First-principles data

compound & space group & case & method & remark & result \\
\hline
InGaZnO$_{4}$ (IGZO) & No. 10 & Au dopant on a Ga site (AuGa), ordered cations, spin moment of 0 μB in the 0 charge state and 1 μB in the -1 charge state & r2SCAN & such energies were too low in their lab check & vertical defect-to-conduction-band transition energy, initial charge -1 1.06 eV; classical (Franck-Condon) emission energy for radiative hole capture at charge -1 0.73 eV \\
monoclinic hafnium oxide & No. 14 & Ca dopant on a Hf site (CaHf), μ$_{tot}$(q = -1) = 1 μB, μ$_{tot}$(q = -2) = 0 μB & DD-r2SCAN & one charge is never the lowest (negative U); the host also self-traps holes; such values missed their lab check & Franck-Condon photoionization energy for hole release from charge -1 2.81 eV \\